A Ta atom (bonded to 5 O at 1.94 to 2.23 Å and 1 N at 2.01 Å; 2.1 Å into the amorphous Ta2O5 from the electrode's outer plane) in a stack of amorphous Ta2O5 between TiN(001) electrodes was studied in PBEsol ΔSCF on r2SCAN geometries (remark: atoms' shifts narrowly missed their lab check; one small model of the interface; a final state screened by an electron from the metal, up to 1 eV under the poorly screened one; the oxide's binding energies are probably too high), where its offset of the solid's Fermi-referenced Ta 4f binding energy from the vacuum-referenced Ta 4f ionization energy of gaseous TaF5 equals -10.54 eV.